First-principles data

MgCNi3 (Pm-3m), +2% biaxial strain in the (001) plane / PBE / electronic density of states near the Fermi level (within about 0.2 eV): 0.883 states/eV per atom / strain energy per atom: 9.053 meV atom⁻¹ / half-trace of the in-plane stress tensor (compression negative): 6.355 GPa
cubic BAs (F-43m), at 12 GPa / PBEsol / unit-cell parameter a: 4.653 Å / density ρ: 5.653 g cm⁻³ / mean nearest-neighbor separation: 2.015 Å / shortest As–neighbor distance in the first coordination shell: 2.015 Å / longest As–X distance (X = first-shell neighbor): 2.015 Å / relative volume change: -7.106 %; vs measured: BAs (cubic, F-43m) at ambient pressure: a = 4.778 Å; BAs (zincblende, F-43m) at ambient pressure: density 5.22 g/cm³ (300 K)